Calculated properties

crystal	space group	method	bulk modulus K [GPa]
IrPd3Al2Bi	P4/nmm, No. 129	DFT-PBEsol	155
CsBeSi3P5	C2/c, No. 15	r²SCAN+rVV10	58
CsAuGa2S4	P2/m, No. 10	r²SCAN+rVV10	16
Nb22Se5S6	C2/m, No. 12	r²SCAN+rVV10	110
MgPt4Sn	I4/mmm, No. 139	DFT-PBEsol	86
NaSnN	P6_3mc, No. 186	r²SCAN+rVV10	60
MnHfO3	Ibca	r²SCAN+U	161
Hf3TaSi4As4	P4mm, No. 99	DFT-r2SCAN	141
Cu3Ag17	P1	r²SCAN+rVV10	118
Sr2Pt8As	Amm2, No. 38	DFT-r2SCAN	155
LiBiO2(OH)2	P2_1/c, No. 14	r²SCAN+D4	68
Mg2HfZrN4	R-3m	DFT-r2SCAN	193
CeCmO4	R-3m, No. 166	DFT-r2SCAN	180
MgNbAl2	P4/mmm	DFT-PBEsol	109
ZnGaAlGeN4	P2_1, No. 4	DFT-r2SCAN	192
MnNi2In2	P-3m1	DFT-r2SCAN	111
ScSb5O14	P-1, No. 2	DFT-r2SCAN	161
MgCdBe2S4	I-4, No. 82	DFT-r2SCAN	76
Mg2InPN4	I-42m, No. 121	r²SCAN+rVV10	163
Ta7Nb12N20	P-6m2, No. 187	DFT-PBEsol	343
Cu7Al	Fm-3m, No. 225	DFT-r2SCAN	156
NiPtSi2	P21/m	DFT-r2SCAN	188
BaHgSe	P63/mmc	r²SCAN+rVV10	37
Cr4C3N	R3m, No. 160	DFT-r2SCAN	324